ωB97M-V/C-PCM//B3LYP-D4 predicts that Si–Ge bond oxidation in SiH2(GeH3)-GeH3 (SiGe cluster model) by aqueous HOCl (3 additional explicit water molecules, 1 M etchant, stepwise oxidation, alternative to the lowest pathway found) (remark: this method missed its lab check; only the oxidant's O transfer was searched, and its Cl transfer may be much faster; ωB97M-V's barriers for Ge and SiGe are far above those from measured etch rates) has an effective activation Gibbs energy at 25 °C (maximum rise above the lowest preceding minimum, reactants included) of 121.4 kJ mol⁻¹.
ωB97M-V/C-PCM//B3LYP-D4 predicts that Si–N bond cleavage in Si(CH3)(OH)2-NHSiH3 (SiCN cluster model) by two HF molecules in aqueous solution (1 M pre-complexed etchant, +3 explicit H2O, associative route) (remark: this method missed its lab check; ωB97M-V's Si-N barriers are far below those from measured etch rates) has an effective activation Gibbs energy at 25 °C (maximum rise above the lowest preceding minimum, reactants included) of 41.4 kJ mol⁻¹ and a lg(k/s⁻¹) per bond from Eyring theory at 25 °C and c(preassociated etchant) = 1 mol/L of 5.5.
ωB97M-V/SMD//B3LYP-D4 predicts that silicon nitride Si-N scission by OH⁻ with N(CH3)4⁺ (aqueous, cluster model Si(NHSiH3)(OH)2-NHSiH3) (1 M pre-complexed etchant, +3 explicit H2O, associative route) (remark: this method missed its lab check; ωB97M-V's Si-N barriers are far below those from measured etch rates) has an effective activation Gibbs energy at 25 °C (maximum rise above the lowest preceding minimum, reactants included) of 58.5 kJ mol⁻¹ and a lg(k/s⁻¹) per bond from Eyring theory at 25 °C and c(preassociated etchant) = 1 mol/L of 2.6.
ωB97M-V/C-PCM//B3LYP-D4 predicts that the aqueous cleavage of the Si-H bond of SiH(OH)2-H by HF (3 further explicit waters, etchant at 1 mol/L, an alternative to the lowest path found, associative path) (remark: this method missed its lab check; a structure keeps a stray imaginary mode) has an effective activation Gibbs energy at 25 °C (maximum rise above the lowest preceding minimum, reactants included) of 78.9 kJ mol⁻¹.
LC-ωPBE-D3(BJ)/SMD//B3LYP-D4 predicts that the reaction of aqueous HF plus H3O⁺ that breaks the Ti–N bond in a TiF3-NHTi(OH)3 cluster representing the oxidized surface of titanium nitride (pathway with the new ligand coordinating to the metal first, 3 additional explicit waters, preformed etchant complex at 1 mol/L) (remark: this method missed its lab check; the metal has fewer neighbors than in many solids, so may react far more easily than its film; the metal may hold too few waters; ωB97M-V's barriers on metals are below measured ones; forms with a further bridge, which can be much lower, were left out) has an effective activation Gibbs energy at 25 °C (maximum rise above the lowest preceding minimum, reactants included) of 49.7 kJ mol⁻¹ and a lg(k/s⁻¹) per bond from Eyring theory at 25 °C and c(preassociated etchant) = 1 mol/L of 4.1.
ωB97M-V/C-PCM//B3LYP-D4 predicts that the aqueous cleavage of the Si-Si bond of SiH2(NH2)-SiH3 (a cluster model of silicon-rich nitride) by F⁻ (extra explicit waters: 3, etchant: 1 M, mechanism: associative, path: alternative to the lowest found) (remark: this method missed its lab check; rough, as a constrained structure stands in for a saddle) has an effective activation Gibbs energy at 25 °C (maximum rise above the lowest preceding minimum, reactants included) of 64.0 kJ mol⁻¹.
PBE0-D3(BJ)/SMD//B3LYP-D4 gives the bond-cleaving attack of water, assisted by H3PO4, on the Si–O bond of the SiON cluster model Si(NH2)(OH)2-OSiH3 in the aqueous phase (extra explicit waters: 3, etchant: 1 M, mechanism: associative, path: alternative to the lowest found) (remark: this method missed its lab check) an effective activation Gibbs energy at 25 °C (maximum rise above the lowest preceding minimum, reactants included) of 59.6 kJ mol⁻¹.
ωB97M-V/SMD//B3LYP-D4 gives ClO⁻-mediated Si–H bond oxidation of the Si model cluster Si(SiH3)F2–H in water (stepwise oxidation mechanism, 3 additional explicit waters, etchant concentration 1 mol/L) (remark: this method missed its lab check; only the oxidant's O transfer was searched, and its Cl transfer may be much faster) an effective activation Gibbs energy at 25 °C (maximum rise above the lowest preceding minimum, reactants included) of 56.8 kJ mol⁻¹, a log10 k (Eyring, per bond, k in s⁻¹, 25 °C, 1 M etchant) of 2.8 and a log_10 of the per-bond second-order Eyring rate constant (M⁻¹ s⁻¹) at 25 °C in the dilute limit of 5.7.